Simulation summary

DFT (r2SCAN) run on Al1 La2 Rh3 Si4 [P4̄m2] finished: D(EF) = 0.50 per eV per atom
DFT (r2SCAN) run on Fe1 Na1 Nb1 S3 [P2₁/m] finished: 3d orbital population per Fe atom (occupied states) = 6.6, band center ε_3d − E_VBM of occupied Fe states = -2.65 eV, 4d orbital population per Nb atom (occupied states) = 4.0, 3p orbital population per S atom (occupied states) = 4.7, band center ε_3p − E_VBM of occupied S states = -3.70 eV
r²SCAN+rVV10 run on Fr2Rh3S4 [Fmmm] finished: average Fr Bader charge = 0.81 e, average Rh Bader charge = 0.33 e, average S Bader charge = -0.65 e
DFT (r2SCAN) run on La2 Ni1 Pd1 Sb2 [P6̄m2] finished: ρ = 7.67 g cm⁻³
DFT (r2SCAN) run on Cu1 Mg4 Zn2 [R3̄m] finished: 3d orbital population per Cu atom (occupied states) = 9.9, occupied Cu 3d band center relative to the Fermi level = -3.25 eV, 3d orbital population per Zn atom (occupied states) = 10, occupied Zn 3d band center relative to the Fermi level = -7.71 eV
DFT (r2SCAN) run on Sc5Hf2Zr4 [C2/m] finished: unscreened free-electron (Drude) plasma energy = 2.83 eV, lowest of the three principal unscreened plasma energies = 2.35 eV, energy of the lowest plasmon mode = 6.95 eV, solar absorptivity of the opaque material = 43 %, luminous transmittance of a 10 nm thick film = 22 %, bandwidth of hyperbolic dispersion = 0.00 eV
hybrid DFT (HSE06) run on antiperovskite copper palladium nitride finished: theoretical energy band gap = 0.00 eV
r²SCAN+U+rVV10 run on Cl4 Cr1 F2 Rb2 [Fmmm] finished: me*[010] = 7.7 m_e, electron m* (∥ a) = 9.1 m_e
DFT (r2SCAN) run on Ge2 Hf5 Sb2 [Cmce] finished: intraband plasma frequency = 2.17 eV, r.m.s. Fermi speed = 3.24 ×10⁵ m/s, bulk resistivity × electron mean free path = 36.2 ×10⁻¹⁶ Ω m², min. plasma freq. = 1.83 eV, ωp,max = 2.37 eV, resistivity–mean free path product along the best axis = 29.8 ×10⁻¹⁶ Ω m²
r²SCAN+rVV10 run on Au1 Sr1 Te3 Y1 [P2₁/m] finished: elastic constant C44 = 17.7 GPa, elastic constant C55 = 14.5 GPa, elastic constant C66 = 33.4 GPa, elastic constant C15 = -5.2 GPa, elastic constant C25 = -1.5 GPa, elastic constant C35 = 3.7 GPa
DFT (r2SCAN) run on F6 Li1 Pt1 [R3̄] finished: avg. spin mag. moment per Pt (own + induced) = 0.99 Bohr magnetons
r²SCAN+rVV10 run on Cl2 I1 La1 [P2₁/m] finished: Bader volume averaged over La sites = 20.4 Å³, Bader volume averaged over I sites = 44.7 Å³, Bader volume averaged over Cl sites = 26.5 Å³
DFT (r2SCAN) run on Fe3 P4 Pt1 [Pm] (remark: metallic, and in good metals electrons carry most of the heat) finished: bulk/shear modulus ratio = 1.81, P-wave velocity VP = 6.47 km s⁻¹, shear sound velocity = 3.64 km s⁻¹, mean sound velocity vm = 4.05 km s⁻¹, ΘD = 525 K, minimum lattice thermal conductivity κ_min = 1.4 W/m·K
DFT (r2SCAN) run on As2 Ni1 Pd1 Sr1 [I4/mmm] finished: Sr-4d N(EF) per eV per Sr atom = 0.23, Ni-3d N(EF) per eV per Ni atom = 0.64, Pd-4d N(EF) per eV per Pd atom = 0.33, As-4s N(EF) per eV per As atom = 0.044, As-4p N(EF) per eV per As atom = 0.43
DFT (r2SCAN) run on Ir3 Mg2 Si1 [Cmmm] finished: D(EF) = 0.18 per eV per atom
DFT (r2SCAN) run on Mg1 Pd2 Sb1 [P6₃/mmc] finished: intraband plasma frequency = 4.82 eV, r.m.s. Fermi speed = 7.80 ×10⁵ m/s, bulk resistivity × electron mean free path = 16.7 ×10⁻¹⁶ Ω m², min. plasma freq. = 4.29 eV, ωp,max = 5.75 eV, resistivity–mean free path product along the best axis = 12.1 ×10⁻¹⁶ Ω m²